Simulation summary

Formula, Case, Theory, Remark, Thermodynamic charge-state transition energy (+2/0) measured from the valence band top of amorphous InGa3Zn2O8 [eV]
V_O near the a-Al2O3/a-InGa3Zn2O8 interface, "1.2 Å from interface 2 in a-Al2O3, coordinated by 3 Al", r²SCAN, one site in one model; one charge is only metastable; a nearby site is lower; a lower state of another sort isn't counted; not converged with the cell's size; a lower structure may be missing; the same calculation in HSE06 missed its lab check, 3.27